Calculated properties

compound, case, functional, remark, segregation energy at the TiN fracture surface relative to substitutional solute in bulk RuAl (negative if favourable) [eV]
P substituting for Al at the coincidence interface of RuAl(110) with Ti-terminated TiN(111), "1 solute per 1.64 nm², 13:21 surface unit cell match, twist angle 11.3°, TiN strain 1.7% and -1.2%", r²SCAN, "not checked against measurements; an idealized interface, with no sites tried inside the TiN; the conductor would break within itself first", 1.08